Simulation summary

| formula | system | method | remark | result |
|---|---|---|---|---|
| amorphous SiO₂ surface with OH at an areal density of 4.1 nm⁻² | surface Si atom (bonded to 3 O, and to O of the adsorbate; 1.7 Å below the adsorbate-free surface's top heavy atom) beside intact adsorbed OH, surface concentration Γ = 0.69 nm⁻² | r2SCAN ΔSCF on r2SCAN+rVV10 geometries | its lab check passed, but had no case like this; one small patch, and a learned potential made the glass; the surface is metastable, as it has a lower form; a bond of the surface opens | E_B(Si 2p3/2) (adsorbate-free surface E_vac = 0, calibrated to one experimental line) 108.28 eV; ΔE_B(Si 2p3/2) relative to the substrate line -0.58 eV; initial-state contribution to the substrate-referenced silicon 2p3/2 binding-energy shift -0.92 eV; Si 2p3/2 XPS shift due to final-state effects, measured from the substrate's own peak 0.34 eV |
| amorphous-phase Al₂SiO₅ | one Ne atom, at one cell's bottleneck, in a ring of 4 Al, 2 Si and 6 O atoms, centred 1.86 Å from the nearest atom of the undisturbed glass, closest contact Ne to O 2.25 Å, at the transition state | r2SCAN+rVV10 | a learned potential made the glass | net Bader charge of the neon atom -0.06 e; maximum displacement d_max of any glass atom 0.51 Å; deformation energy of the glass 0.60 eV |
| amorphous Ga-Zn oxide (Ga:Zn = 2:1) | O atom (bonded to 2 Ga and 1 Zn; 3.77 Å from the defect) at an O vacancy with one H 2.8 Å away (charge -1; as H on metal; the missing O was bonded to 2 Ga and 1 Zn; the metals nearest to the vacant site are Ga at 1.5 Å, Ga at 1.5 Å, Zn at 2.6 Å, Ga at 3.5 Å and Zn at 3.5 Å) | LAK on r2SCAN geometries | such values missed their lab check; a learned potential made the glass; metals trap two of the electrons | NQCC C_Q for ¹⁷O 4.79 MHz |
| β-Si3N4(0001) with 6.0 OH and 6.0 NH per nm² | band of the bend of OH bonded to Si (3 modes per cell) at the reacting site before the step O-H* + HfCl4 → O-HfCl3* + HCl, 1.5 nm² cell | r2SCAN+rVV10 | such values missed their lab check in r2SCAN+rVV10 | intensity-weighted centroid of the harmonic frequencies 988 cm⁻¹; harmonic wavenumber with deuterium substituted for hydrogen 752 cm⁻¹ |